First-principles data

| Crystal | Symmetry | Method | Result |
|---|---|---|---|
| Mg5Co2O7 | C2/m | r²SCAN+U | energy of formation -2.53 eV/atom |
| ThSiO4 (thorium(IV) silicate) | I4_1/a | PBE0 | net moment 0.00 μB/atom |